First-principles data

1. bare (0001) face of ruthenium, tricarbonyl(trimethylenemethane)ruthenium adsorbed on a full inhibitor layer of diethyl sulfide (bound by Et2S → C2H5S* + C2H5*; 2.5 per nm²), surface cell area 1.57 nm²: transition-state theory on r2SCAN+rVV10 (remark: not checked against measurements; with estimated vibrations) Arrhenius desorption activation energy of the intact molecule at 250 °C 0.57 eV, log10 of the pre-exponential factor for molecular desorption in s⁻¹ at 250 °C 17.6, log10 of the first-order rate constant for molecular desorption in s⁻¹ at 150 °C 10.8, log10 of the first-order rate constant for molecular desorption in s⁻¹ at 250 °C 12.1, log10 of the first-order rate constant for molecular desorption in s⁻¹ at 350 °C 13.0
2. bare (111) face of copper, reaction [C4H7O2]* + Ru(EtCp)2 → EtCp* + [C4H7O2]Ru(EtCp)* (Ru(EtCp)2 = bis(ethylcyclopentadienyl)ruthenium) at a full inhibitor layer of butanoic acid (bound by nPrCOOH → C4H7O2* + ½ H2; 6.1 per nm²), less one molecule per cell,, surface cell area 1.48 nm²: rev-vdW-DF2//r2SCAN+rVV10 (remark: not checked against measurements; a surface atom is drawn up, over an unknown barrier; from a constrained structure, not a true saddle) saddle-point energy relative to the isolated reactants 5.44 eV, activation energy E_a referenced to the adsorbed state 5.91 eV
3. amorphous SiO2 surface with an OH density of 4.1 nm⁻², reaction [C7H5O2]* + Ru(EtCp)2 → EtCp* + [C7H5O2]Ru(EtCp) (Ru(EtCp)2 = bis(ethylcyclopentadienyl)ruthenium) at a full inhibitor layer of benzoic acid (bound by PhCOOH + OH* → C7H5O2* + H2O; 3.4 per nm²), 1.45 nm² slab cell, gas phase at 10 Pa: transition-state theory on r2SCAN+rVV10 (remark: not checked against measurements; from a constrained structure, not a true saddle; one patch of a glass that a learned potential made; the slab has a lower form; with estimated vibrations) common logarithm of the forward reaction rate coefficient (per second, from the adsorbed state) at 250 °C -41.4, log10 of the reaction probability per surface collision at 250 °C -52.8
4. amorphous HfO2 surface with an OH density of 6.7 nm⁻², reaction [C5H7O2]* + HfCpCl3 → Cl* + [C5H7O2]Hf(C5H5)Cl2* (HfCpCl3 = trichloro(cyclopentadienyl)hafnium) at a full inhibitor layer of acetylacetone (enol) (bound by Hacac + OH* → C5H7O2* + H2O; 3.3 per nm²), less one molecule per cell,, 1.19 nm² slab cell, gas phase at 10 Pa: transition-state theory on ωB97M-V//r2SCAN+rVV10 (remark: not checked against measurements; a higher saddle may lie on the way; an unconfirmed saddle; one patch of a glass that a learned potential made; with estimated vibrations) common logarithm of the forward reaction rate coefficient (per second, from the adsorbed state) at 250 °C 3.9